AuMoV2 (space group No. 123), mercury on the gold site, 1 out of 8 by vdW-DF3-opt2 (remark: doubtful: it includes the strain energy of another functional's geometry) → substitution energy 0.66 eV
C2N2TaTi3 (space group No. 166), niobium on the tantalum site, 1 out of 4 by r2SCAN → substitution energy 0.19 eV
Pd2B (space group Pnnm), Ga substituting for Pd, 1 in 16 by TM (remark: doubtful: it includes the strain energy of another functional's geometry) → substitution energy 1.35 eV
hexagonal SnTi3, vanadium on the tin site, 1 out of 6 by r2SCAN → substitution energy 1.82 eV
Bi4O11Ta2 (space group No. 2), hafnium on the tantalum site (site 1 of 2), 1 out of 4 by SCAN (remark: doubtful: it includes the strain energy of another functional's geometry) → substitution energy 0.00 eV
2H-CuAlO2 (space group P63/mmc), Ge substituting for Cu, 1 in 8 by r2SCAN → substitution energy 0.96 eV
GeSi5W10 (space group No. 5), aluminum on the silicon site (next to 2 Ge and 8 W), 1 out of 10 by PBEsol → substitution energy 0.36 eV
S2Sn (space group No. 141), rhodium on the tin site, 1 out of 8 by MACE-MPA-0 (machine-learned potential) → substitution energy 0.03 eV
Ag2Br2Cl3Cs3 (space group No. 69), tellurium on the chlorine site (next to 6 Cs), 1 out of 9 by vdW-DF2 (remark: doubtful: it includes the strain energy of another functional's geometry) → substitution energy 3.17 eV
OZr4 (space group No. 221), sulfur on the oxygen site, 1 out of 7 by BEEF-vdW (remark: doubtful: it includes the strain energy of another functional's geometry) → substitution energy 2.83 eV
Al7As8In (space group No. 25), zinc on the indium site, 1 out of 4 by SOGGA (remark: doubtful: it includes the strain energy of another functional's geometry) → substitution energy 0.57 eV
CuLaMgP2 (space group No. 156), indium on the magnesium site, 1 out of 6 by r2SCAN → substitution energy 1.74 eV
Rb4KF5 (space group I4/m), Cs substituting for Rb, 1 in 12 by PET-OMAD-S+D3(BJ) (machine-learned potential) → substitution energy 0.07 eV
Co4MoTi5 (space group No. 123), zirconium on the titanium site (site 2 of 3), 1 out of 20 by N12 (remark: doubtful: it includes the strain energy of another functional's geometry) → substitution energy 0.27 eV
Au2BaMg2 (space group No. 139), nickel on the gold site, 1 out of 10 by OFR2 (remark: doubtful: it includes the strain energy of another functional's geometry) → substitution energy 1.56 eV
Ge3SiSn (space group No. 8), arsenic on the germanium site (site 4 of 6), 1 out of 18 by r2SCAN+rVV10 → substitution energy 0.64 eV